Calculated properties

We ran r²SCAN+rVV10 on Mn substituting for Cu in 2H-ScCuO2 (space group P63/mmc) (1 in 8) and found that its total magnetic moment per cell is 4 μB and its maximum local spin moment is 3.550 μB.
We ran HISS on Ta substituting for Nb in NbWV2S8 (space group P3m1) (1 in 4) and found that its total magnetic moment per cell is 12.05 μB and its maximum local spin moment is 1.164 μB.
We ran DFT (PBEsol) on Se substituting for I (site 3 of 3) in Ba4PI5 (space group P-1) (1 in 15) and found that its total magnetic moment per cell is 1 μB and its maximum local spin moment is 0.441 μB.
When a substitutional Ge impurity at the Ga site (next to 1 In and 3 Se) in ordered In₀.₅Ga₀.₅S₀.₅Se₀.₅ (space group R3m, no. 160) (1-in-8 replacement) is calculated with r²SCAN+D3(BJ) (remark: doubtful: the moment doesn't fit the electron count, so bands are partly filled on this k-mesh), the total magnetic moment per cell is 0.688 μB and the maximum local spin moment is 0.105 μB.
When a substitutional Ba impurity at the La site in lanthanum stannate (space group Fd3̄m, no. 227) (1-in-8 replacement) is calculated with SCAN+rVV10 (remark: doubtful: the moment doesn't fit the electron count, so bands are partly filled on this k-mesh), the total magnetic moment per cell is 0.732 μB and the maximum local spin moment is 0.062 μB.
We ran r²SCAN+D3(BJ) on a substitutional Bi impurity at the Ag site in 3R-silver gallium oxide (1-in-13 replacement) and found that its total magnetic moment per cell is 2 μB and its maximum local spin moment is 0.242 μB.
We ran r²SCAN+D3(BJ)-ATM on neutral interstitial N in BaLaNO (space group Pmc2₁, no. 26) (supercell of 32 atoms) (remark: doubtful: it relaxed to a cell whose proportions differ from the given one's by over 8%) and found that its total magnetic moment per cell is 1 μB and its maximum local spin moment is 0.182 μB.
When a substitutional F impurity at the O site (6-fold site) in Li₃BiO₄ (space group P2/c, no. 13) (6.25% F-doped) is calculated with DFT (PBEsol) (remark: doubtful: the run may have ended in a false, metastable or unconverged electronic or spin state), the total magnetic moment per cell is 0.110 μB and the maximum local spin moment is 0.024 μB.
When a neutral Te-on-Pb antisite (site 1 of 5) in Pb5CdSe3Te3 (space group Pmm2) (24-atom cell) is calculated with r²SCAN+rVV10 (remark: doubtful: the moment doesn't fit the electron count, so bands are partly filled on this k-mesh), the total magnetic moment per cell is 0.593 μB and the maximum local spin moment is 0.214 μB.
When a neutral vacancy on the As sublattice (8-fold site) in RbBe₄As₃ (space group P4/mmm, no. 123) (supercell of 64 atoms) is calculated with r²SCAN+D3(BJ)-ATM, the total magnetic moment per cell is 1 μB and the maximum local spin moment is 0.040 μB.
When a substitutional In impurity at the Mg site (site 2 of 2) in Mg₂CdZn₃Te₆ (space group P1, no. 1) (1-in-4 replacement) is calculated with PBEsol+D3(BJ) (remark: doubtful), the total magnetic moment per cell is 0.055 μB and the maximum local spin moment is 0.008 μB.
We ran r²SCAN+rVV10 on Ru substituting for Al in 2H-CuAlO2 (space group P63/mmc) (25% Ru) and found that its total magnetic moment per cell is 1 μB and its maximum local spin moment is 0.815 μB.
We ran DFT (PBEsol) on a substitutional Ra impurity at the Rb site in CsRbAgSb (space group P2₁/m, no. 11) (1-in-8 replacement) (remark: doubtful) and found that its total magnetic moment per cell is 0.217 μB and its maximum local spin moment is 0.017 μB.
When a substitutional C impurity at the N site (site 2 of 2) in In₆N₂P₃As (space group P3m1, no. 156) (1-in-8 replacement) is calculated with WC (remark: doubtful: the moment doesn't fit the electron count, so bands are partly filled on this k-mesh), the total magnetic moment per cell is 0.520 μB and the maximum local spin moment is 0.088 μB.
When Bi substituting for Ge in Zn2GeO4 (space group R-3) (1 in 6) is calculated with DFT (r2SCAN), the total magnetic moment per cell is 1 μB and the maximum local spin moment is 0.291 μB.
We ran DFT (r2SCAN) on a substitutional Mg impurity at the Ti site in baddeleyite titanium dioxide (1-in-8 replacement) and found that its total magnetic moment per cell is 1.978 μB and its maximum local spin moment is 0.711 μB.
When a neutral vacancy on the Rh sublattice in YRhF₆ (space group R3̄, no. 148) (supercell of 32 atoms) is calculated with DFT (r2SCAN), the total magnetic moment per cell is 3 μB and the maximum local spin moment is 0.576 μB.
When a neutral vacancy on the As sublattice in TeAsI (space group P2₁/m, no. 11) (supercell of 24 atoms) is calculated with DSH (remark: doubtful), the total magnetic moment per cell is 0.250 μB and the maximum local spin moment is 0.193 μB.
We ran hybrid DFT (HSE06) on a substitutional Re impurity at the Mo site in TiMo₂TaS₈ (space group P6̄m2, no. 187) (1-in-6 replacement) (remark: doubtful) and found that its total magnetic moment per cell is 2.21 μB.
When a substitutional Gd impurity at the Sc site in wolframite-type scandium tantalate (1-in-4 replacement) is calculated with DFT (PBEsol), the total magnetic moment per cell is 7 μB and the maximum local spin moment is 6.743 μB.
When a substitutional Sb impurity at the Sn site in Nb₄SnSe₈ (space group F4̄3m, no. 216) (1-in-4 replacement) is calculated with DFT (PBEsol) (remark: doubtful), the total magnetic moment per cell is 0.410 μB and the maximum local spin moment is 0.127 μB.
We ran MS0 on a substitutional Ru impurity at the Ge site in stannite copper cadmium germanium selenide (space group I4̄2m, no. 121) (1-in-4 replacement) and found that its total magnetic moment per cell is 0.001 μB and its maximum local spin moment is 0.000 μB.
We ran BEEF-vdW on a neutral vacancy on the Sc sublattice (site 1 of 2) in YSc₇N₈ (space group Fm3̄m, no. 225) (supercell of 32 atoms) (remark: doubtful) and found that its total magnetic moment per cell is 0.425 μB and its maximum local spin moment is 0.053 μB.
When a neutral Al antisite on the As site (site 2 of 6) in GaAl₆As₆Sb (space group Cm, no. 8) (supercell of 42 atoms) is calculated with DFT (PBEsol) (remark: doubtful: the moment doesn't fit the electron count, so bands are partly filled on this k-mesh), the total magnetic moment per cell is 0.835 μB and the maximum local spin moment is 0.129 μB.
We ran OFR2 on a substitutional Re impurity at the Mn site in Ruddlesden–Popper Ca₃Mn₂O₇ (space group Cmc2₁, no. 36) (1-in-8 replacement) (remark: not the ground state) and found that its total magnetic moment per cell is 22 μB and its maximum local spin moment is 2.960 μB.
When In substituting for Mn (6-fold site) in Mn2HfSnO6 (space group R3) (1 in 8) is calculated with rev-vdW-DF2+U (remark: doubtful: the moment doesn't fit the electron count, so bands are partly filled on this k-mesh), the total magnetic moment per cell is 4.589 μB and the maximum local spin moment is 4.628 μB.
We ran DFT (r2SCAN) on a substitutional F impurity at the O site in TiVO₃ (space group R3̄, no. 148) (1-in-24 replacement) and found that its total magnetic moment per cell is 1 μB and its maximum local spin moment is 2.021 μB.
We ran TASK on a substitutional Ti impurity at the Al site (site 2 of 2) in monocalcium aluminate (space group P2₁/m, no. 11) (1-in-16 replacement) and found that its total magnetic moment per cell is 1 μB and its maximum local spin moment is 0.811 μB.
When N substituting for O in MgHOF (space group Pnma) (1 in 8) is calculated with DFT (LDA), the total magnetic moment per cell is 1 μB and the maximum local spin moment is 0.730 μB.
We ran LC-ωPBE on Pb substituting for Na in NaBS2 (space group R-3c) (8.33% Pb) and found that its total magnetic moment per cell is 1 μB and its maximum local spin moment is 0.171 μB.
When a neutral Y vacancy in YSc3Al2N6 (space group P-3m1) (48-atom cell) is calculated with DFT (PBEsol) (remark: doubtful: the moment doesn't fit the electron count, so bands are partly filled on this k-mesh), the total magnetic moment per cell is 1.203 μB and the maximum local spin moment is 0.107 μB.
We ran DFT (PBEsol) on a neutral In vacancy in InAl3P4 (space group P-4m2) (64-atom cell) and found that its total magnetic moment per cell is 0.998 μB and its maximum local spin moment is 0.103 μB.